Simulation summary

[r²SCAN+rVV10] cubic SnGe4Si3 in P-43m, No. 215: ρ_calc = 4.50 g/cm^3, signed distance to the hull of all other phases (positive above) = 57 meV atom⁻¹, E_coh = 4.21 eV/atom
[r²SCAN+rVV10] MgZnHfO4 in P4122: modulus of elasticity in shear = 75 GPa, modulus of elasticity in tension = 195 GPa
[learned potential, on a structure that it relaxed and DFT didn't] orthorhombic PdAs2 (1 0 1) surface in Pnnm, No. 58: H adsorption energy from a machine-learned potential (geometry optimized with that potential, not DFT) = -0.12 eV, O adsorption energy from a machine-learned potential (geometry optimized with that potential, not DFT) = 1.70 eV, OH adsorption energy from a machine learning potential (structure relaxed with that potential, not DFT) = 0.19 eV
[r²SCAN+rVV10] monoclinic Tl3CdCl5 in C2/m, No. 12: volume per atom = 27.8 Å³ per atom